## regular Si-O bond near the a-HfO2/a-SiO2 interface, 1.3 Å into the amorphous SiO2 from interface 1, total charge 0, reaction: Si-O + a free H atom → Si• + H-O
HSE06 hybrid DFT results
remark: one path at one site in one model; the bonds that change differ from those named; the path may cross electronic states; an end point may not be fully relaxed; more than one step, with one saddle converged; not checked against measurements
energy of the transition state relative to the neutral site alone and a free H atom: 2.01 eV